Simulation summary

Within PET-MAD-S 1.6+D3(BJ) (machine-learned potential), Cs₂CaH₂F₂ (I4/mmm) (1 GPa) is found to have a volume of 21.4 Å³/atom.

Within HSE06, LaNiRuSn2 (I-4m2) is found to have a theoretical band gap of 0.00 eV.